DFT results

Within PET-OMat-S (machine-learned potential), γ-CuTi (biaxially strained by -0.75% in the (110) plane) is found to have an elastic strain energy of 1.259 meV per atom and a mean in-plane stress σ∥ (positive = tensile) of -1.884 GPa. Nb2SrBaO6 (P4/mmm) (biaxially strained by -0.75% in the (001) plane) was studied in MACE-MPA-0 (machine-learned potential), where its elastic strain energy equals 1.727 meV per atom and its mean in-plane stress σ∥ (positive = tensile) equals -2.707 GPa. Co2Mn3O5 (R-3m) (biaxially strained by -1.5% in the (11-20) plane) was studied in rigid-ion Morse (force field), where its elastic strain energy equals 4.098 meV per atom and its mean in-plane stress σ∥ (positive = tensile) equals -4.301 GPa. Within r2SCAN, a sheet of Pd2TeSeS2 (+2% in-plane biaxial strain) (remark: doubtful: it includes the strain energy of another functional's geometry) is found to have an elastic strain energy of 13.27 meV per atom. Sn8AuPd (C222) (biaxially strained by +0.8% in the (010) plane) was studied in rSCAN (remark: doubtful), where its elastic strain energy equals 0.970 meV per atom. Within CHGNet 0.3.0 (machine-learned potential), Y3Ni13B2 (P6/mmm) (+1% biaxial strain in the (0001) plane) is found to have an elastic strain energy of 1.426 meV per atom and a mean in-plane stress σ∥ (positive = tensile) of 1.698 GPa. SrBiO2I (Cmcm) (+1% biaxial strain in the (010) plane) was studied in PBEsol, where its elastic strain energy equals 1.466 meV per atom and its mean in-plane stress σ∥ (positive = tensile) equals 1.124 GPa. Within Vashishta (force field), WZ indium monophosphide (+2% [0001] uniaxial strain, lateral dimensions fixed) is found to have an elastic strain energy of 4.293 meV per atom and a uniaxial stress (tension positive) of 2.625 GPa. lanthanum zirconium oxide pyrochlore (uniaxial [110] strain of -2%) was studied in PBEsol, where its elastic strain energy equals 4.309 meV per atom and its uniaxial stress (tension positive) equals -4.749 GPa. Within rigid-ion Morse (force field), Zn4GeSiO8 (I-4) (+2% [110] uniaxial strain, lateral dimensions fixed) is found to have an elastic strain energy of 2.659 meV per atom and a uniaxial stress (tension positive) of 3.621 GPa. Au2Sr (P6/mmm) (biaxially strained by -1.5% in the (0001) plane) was studied in PET-OMAD-S (machine-learned potential), where its elastic strain energy equals 5.540 meV per atom and its mean in-plane stress σ∥ (positive = tensile) equals -2.486 GPa. coesite (silicon(IV) oxide) (C2/c) (biaxially strained by +1.5% in the (001) plane) was studied in PBEsol, where its elastic strain energy equals 2.781 meV per atom and its mean in-plane stress σ∥ (positive = tensile) equals 2.880 GPa.